Task: estimate the hybrid DFT (HSE06) result for ScAl$_3$As$_4$S$_{16}$ (I$\bar{4}$) (remark: doubtful: the cell and its end members may not have kept one structure).
Answer: ΔH$_{mix}$ relative to ScAsS$_4$ (I$\bar{4}$) and AlAsS$_4$ (I$\bar{4}$) 3.100 meV atom⁻¹